Computed values

When Ti impurity at the bcc Mo Σ5 (310)[001] symmetric tilt GB (dopant on Mo site, 1.27 dopant atoms/nm²) is calculated with r2SCAN + Landauer transport (remark: this method missed its lab check on pure metals' clean boundaries; the solute hardly binds there; the solute's site lies off the boundary plane; may not be converged), the segregation-induced change in GB specific resistance is 0.049 fΩ m², the specific resistance is 0.717 fΩ m², the average electron reflection coefficient is 46.8 % and the Landauer–Büttiker conductance per unit area is 0.6524 ×10¹⁵ S/m².
When H at the Σ7 (321)[-111] symmetric tilt grain boundary in fcc Cu (interstitial, 4.18 solute atoms per nm²) is calculated with PBEsol + Landauer transport (remark: the same calculation in r2SCAN missed its lab check on pure metals' clean boundaries; may not be converged), the segregation-induced change in GB specific resistance is 0.091 fΩ m², the specific resistance is 0.246 fΩ m², the average electron reflection coefficient is 22.0 % and the Landauer–Büttiker conductance per unit area is 0.8945 ×10¹⁵ S/m².